First-principles data

r2SCAN+rVV10 gives the reaction N-H* + MoO2Cl2 → N-MoO2Cl* + HCl at a full inhibitor layer of HCOOH (bound by HCOOH + NH2* → CHO2* + NH3; 4.3 per nm²), less one molecule per cell, on amorphous Si3N4 with surface densities of 4.3 NH2 and 4.3 NH per nm² (1.16 nm² cell) (remark: one patch of a glass that a learned potential made; the slab has a lower form) a Bader charge on the reacting N atom in the transition state of -1.94 e, a Bader charge on the reacting H atom in the transition state of 0.44 e, a Bader charge on the reacting Mo atom in the transition state of 2.51 e and a Bader charge on the reacting Cl atom in the transition state of -0.60 e.